{"compound": "C", "space_group": "Fd-3m", "system": "Be on C's site next to a vacancy of C, charge -1, spin 1/2, about Cs symmetry, nucleus: C with 3 C at 1.50 to 1.53 Å and 1 Be at 1.81 Å, 2.97 Å from the atom with the most spin, mean of 2 alike", "method": "PBEsol on HSE06 geometries", "carbon-13 contact hyperfine coupling [MHz]": 7.08, "b(¹³C) (where A∥ = a + 2b) [MHz]": 1.62, "atomic spin population (Voronoi partitioning) [electrons]": 0.011}